Computed values

When the reaction [C8H18O3P]* + Ru(tmm)(CO)3 → [C8H18O3P]Ru(tmm)(CO)2* + CO (Ru(tmm)(CO)3 = tricarbonyl(trimethylenemethane)ruthenium) at a full inhibitor layer of octylphosphonic acid (bound by OctPO3H2 + OH* → PC8H18O3* + H2O; 4.1 per nm²), less one molecule per cell, on a-SiO₂ slab with 4.1 surface OH per nm² (1.45 nm² cell, gas at 10 Pa) is calculated with transition-state theory on optB88-vdW//r2SCAN+rVV10 (remark: not checked against measurements; an unconfirmed saddle; one patch of a glass that a learned potential made; the reference layer relaxed to a lower form; the separated products may be too high; the slab has a lower form; with estimated vibrations), the log10 of the net rate per site in s⁻¹, ignoring competing reactions (150 °C) is -19.0, the log10 of the net rate per site in s⁻¹, ignoring competing reactions (250 °C) is -15.7 and the log10 of the net rate per site in s⁻¹, ignoring competing reactions (350 °C) is -13.4.
We ran transition-state theory on optB88-vdW//r2SCAN+rVV10 on the reaction HfCp(OMe)3 → Hf(C5H5)(OMe)2* + OMe* (HfCp(OMe)3 = (cyclopentadienyl)trimethoxohafnium) at a full inhibitor layer of aniline (bound by aniline → C6H6N* + ½ H2; 5.4 per nm²) on bare Cu(111) surface (1.48 nm² cell, gas at 10 Pa) (remark: not checked against measurements; a structure isn't fully relaxed; a surface atom is drawn up, over an unknown barrier; from a constrained structure, not a true saddle; the final products' energy is unknown; with estimated vibrations) and found that its log10 of the net rate per site in s⁻¹, ignoring competing reactions (150 °C) is -32.3, its log10 of the net rate per site in s⁻¹, ignoring competing reactions (250 °C) is -26.9 and its log10 of the net rate per site in s⁻¹, ignoring competing reactions (350 °C) is -23.2.